r²SCAN run on LuZrNi2 [Amm2] finished: volume = 17 Å³/atom
r2SCAN+rVV10 run on rhombohedral CdNaCl3 [R-3], nonmagnetic calculation finished: volume = 24 Å³/atom